First-principles data

Within r2SCAN+rVV10 with HSE06 band edges, the tetragonal AlGaAs$_{2}$(001) [zincblende (100)]/tetragonal AgLaOS(001) heterointerface is found to have a valence band offset ΔE$_{v}$ (positive if lower in the substrate) of 0.64 eV and a conduction band offset ΔE$_{c}$ (positive if lower in the substrate) of -0.01 eV.
Within r2SCAN+rVV10 with HSE06 band edges, the hexagonal CaIn$_{2}$P$_{2}$(0001)/rhombohedral InSe(0001) heterointerface is found to have a valence band offset ΔE$_{v}$ (positive if lower in the substrate) of 1.07 eV and a conduction band offset ΔE$_{c}$ (positive if lower in the substrate) of 1.09 eV.
Fm-3m KBr(110) on P-4m2 Ga2AsP(100) [zincblende (110)] was studied in r2SCAN+rVV10 with HSE06 band edges, where its valence band offset ΔE$_{v}$ (positive if lower in the substrate) equals -2.16 eV and its conduction band offset ΔE$_{c}$ (positive if lower in the substrate) equals 1.60 eV.
Within r2SCAN+rVV10 with HSE06 band edges, the orthorhombic LiB$_{3}$O$_{5}$(100)/rhombohedral GaF$_{3}$(01-12) heterointerface is found to have a valence band offset ΔE$_{v}$ (positive if lower in the substrate) of 1.40 eV and a conduction band offset ΔE$_{c}$ (positive if lower in the substrate) of 2.05 eV.